Crystal  Space group  Method  Result
La₂SbO₂  I4/mmm, no. 139  MACE-MPA-0 (machine-learned potential)  formation energy -2.84 eV per atom
CuAu-type InGaAs₂  -  PBEsol  lattice constant a 4.148 Å; lattice constant c 5.903 Å; density 5.468 g/cm³; mean distance to the nearest neighbour 2.513 Å; mean distance from In to its 4 nearest neighbours 2.615 Å